Computed values

r²SCAN+D3(BJ)-ATM predicts that Cs2 Ge2 S4 Se1 Te1 (space group P1) (remark: doubtful: it includes the strain energy of another functional's geometry) has an enthalpy of mixing ΔH_mix from the P1 end members CsGeTeS2 and CsGeSeS2 of 5.703 meV per atom.